[one-shot HSE06 on r2SCAN+rVV10 orbitals and geometries] a free-standing (100) film of 6 cation layers cut from polar orthorhombic (Pca21) ZrO2, polar axis c, 1×2 cell, bare, doped with 1 Zn for Zr and 1 O vacancy per 51 Å² cell, dopants in the outermost cation layer (remark: not checked against measurements; the k-mesh can miss a band edge): ionisation energy I for the face near the dopant sites = 8.41 eV, E_vac − E_VBM at the far surface = 8.35 eV, electron affinity (EA) at the face closest to the dopants = 3.18 eV, electron affinity of the far surface = 3.12 eV, calculated E_gap (counting any surface states) = 5.2 eV